DFT results

BaCdOS [No. 186] by mBJ -> calculated difference between the lowest direct gap and the fundamental band gap in mBJ 0.00 eV